DFT results

YPdAl in Pnma, orthorhombic; DFT-PBEsol; heat of formation: -0.90 eV/atom
Ba2Mg2BiAsH2 in P21/m, monoclinic; PET-OMAD-S (machine-learned potential); heat of formation: -0.73 eV/atom
CaIr4Zn8 in I4/mmm, tetragonal; DFT (r2SCAN); heat of formation: -0.35 eV/atom
Mg4PdPtCu6 in R-3m, rhombohedral; PET-OMat-S (machine-learned potential); heat of formation: -0.32 eV/atom
Ti2TaFe in P4/mmm, tetragonal; hybrid DFT (HSE06) (remark: doubtful: it includes the strain energy of another functional's geometry); heat of formation: 0.06 eV/atom
Co5Ni4Ag3 in Cm, monoclinic; DFT-PBEsol; heat of formation: 0.23 eV/atom
TaPt2SSe5 in Cm, monoclinic, two-dimensional (2D) nanosheet, layer count 1; rVV10; heat of formation: -0.32 eV/atom
SrPdCuGe2 in I-4m2, tetragonal; PET-OMAD-S (machine-learned potential); heat of formation: -0.57 eV/atom
Nb2Ir9Rh in P4/mmm, tetragonal; vdW-DF3-opt1 (remark: doubtful: it includes the strain energy of another functional's geometry); heat of formation: -0.39 eV/atom
Cs3Rb2CuBi2 in R-3m, rhombohedral; DFT (r2SCAN); heat of formation: -0.44 eV/atom
B2 iron monosilicide; DFT-PBEsol; heat of formation: -0.64 eV/atom; vs measured: FeSi (P213): formation enthalpy -19 kcal/mol, or -0.412 eV/atom (298 K)
Hf3Ta2Se10 in C2/m; optB88-vdW (remark: doubtful: it includes the strain energy of another functional's geometry); heat of formation: -1.18 eV/atom
Ca4GeSe5 in I4, tetragonal; revTPSS (remark: doubtful: it includes the strain energy of another functional's geometry); heat of formation: -1.75 eV/atom
Sn3Ge2S2Se8 in Cm, monoclinic, two-dimensional (2D) nanosheet, layer count 1; r2SCAN+D3(BJ); heat of formation: -0.26 eV/atom
zirconium ditelluride (ZrTe2) in R-3m, rhombohedral, two-dimensional (2D) nanosheet, layer count 1; r2SCAN+D3(BJ)-ATM+SOC (remark: doubtful: it includes the strain energy of another functional's geometry); heat of formation: -0.97 eV/atom
CoTeS in P3m1; SevenNet-0 (machine-learned potential) (remark: doubtful: it includes the strain energy of another functional's geometry); heat of formation: -0.30 eV/atom